Simulation summary

With DFT-PBEsol, we obtain for an Al3 Co2 Hf3 Rh1(10-10) slab in P-62m (5.9 Å thin film) a work function Φ of 3.7 eV. With DFT-r2SCAN, we obtain for C1 Ge4 Sn1 in Cm a mean atomic volume of 20 Å^3/atom. With DFT-r2SCAN, we obtain for Cl6 Na1 Tc1 in R-3m a mean atomic volume of 30 Å^3/atom. With r2SCAN+SOC, we obtain for a neutral Al interstitial in Sc3PtGa2Al3 in P-62m (27-atom cell, from the pure elements) (remark: doubtful: it includes the strain energy of another functional's geometry) a formation enthalpy of 4.0 eV. Calculations on the (11-20) surface of Sn3Ge4C in P3m1 (10.1 Å film) with WC yield a N(E) within ~0.2 eV of E_F of 0.307 states/eV per atom. Calculations on a Fe2 Pd6 V1(010) slab in Fmmm (11.2 Å thin film) with MACE-MPA-0 (machine-learned potential) yield a surface formation energy of 1.3 J/m². Calculations on a Ga1 Pd8 Te2(010) slab in P-1 (12.0 Å thin film) with r2SCAN+SOC yield a work function Φ of 4.6 eV. Calculations on Ba2 La1 O6 Ru1 in Fm-3m with DFT-HSE06 (remark: not the ground state) yield a net magnetic moment μ of 0.3 μB per atom. Calculations on Gd2SiO5 in P21/c with HLE17 yield a max. atomic spin moment m_s of 6.660 μ_B. Calculations on Au substituting for Cu (site 1 of 2) in Cu3Nb2O8 in P-1 (1 in 6) with DFT-PBEsol (remark: not the ground state) yield a max. atomic spin moment m_s of 0.577 μ_B. Calculations on a B1 InSe(001) slab (17.4 Å thin film) with PET-OMat-S (machine-learned potential) yield a surface formation energy of 0.2 J/m². With r2SCAN+rVV10, we obtain for a slab model of the (001) surface of Ge1 Si5 Ta3 (film thickness ca. 13 Å, {0001} surface in the underlying hexagonal setting, Pt substitution at the outermost Si positions) a calculated band gap of 0.0 eV.